Simulation summary

Task: estimate the r²SCAN result for MnFe₅Ni₆ in Cmmm, #65.
Answer: lowest ω_opt(Γ) (< 0 if imaginary) 125.1 1/cm

Task: estimate the optB88-vdW result for anatase titanium dioxide in I4₁/amd, #141.
Answer: median optical transition energy 4.964 eV

Q: What does HSEsol give for BaRh₃Cu₂ in P6/mmm, #191?
A: The density of states within about 0.2 eV of the Fermi energy is 0.678 states/eV per atom, the shear modulus (VRH average) is 50.53 GPa, the aggregate Young's modulus Y (VRH) is 135.0 GPa, the second-order elastic constant C11 is 195.2 GPa, the second-order elastic constant C12 is 120.1 GPa and the second-order elastic constant C13 is 96.76 GPa.

Q: What does r²SCAN give for Pb₃SSe₂ in P3̄m1, #164 ((0001) plane strained biaxially by -0.75%)?
A: The total energy per atom referenced to zero strain is 0.833 meV per atom and the average in-plane stress (tensile positive) is -0.593 GPa.

Q: What does r²SCAN give for LaO₃ in Cmcm, #63?
A: The unit-cell edge length a is 4.071 Å, the unit-cell parameter b is 12.54 Å, the c lattice constant is 4.195 Å, the ρ_calc is 5.798 g/cm3 and the mean nearest-neighbor separation is 1.832 Å.

Task: estimate the r²SCAN result for ScPd6Bi in P4/mmm.
Answer: ΔE_f -0.55 eV/atom

Q: What does WC give for PZO in R3̄, #148?
A: The theoretical bandgap energy is 2.86 eV.

Q: What does PET-MAD-S 1.6 (machine-learned potential) give for Ag3CuBr8 in R-3m (remark: without LO-TO splitting)?
A: The highest-frequency Γ mode without LO–TO splitting is 188 1/cm.

Task: estimate the GGA-PBEsol result for KNaMnH6 in P42/mmc.
Answer: ΔE_f -0.07 eV/atom

Q: What does LDA give for C₁₀H₁₅N₃S₈ in P1, #1?
A: The m_e* is 3.21 m_0.

Q: What does r²SCAN give for Co₅PdAl₆ in Cmmm, #65?
A: The ΔE_f is -0.60 eV/atom.

Q: What does r²SCAN give for Ba₂Ag₂Zn₄GaPb in C2, #5 (-0.8% [010] uniaxial strain)?
A: The unit-cell edge length a is 6.764 Å, the unit-cell parameter b is 10.46 Å, the c lattice constant is 6.766 Å, the ρ_calc is 7.141 g/cm3, the mean nearest-neighbor separation is 2.802 Å and the minimum first-shell distance around Ga is 2.511 Å.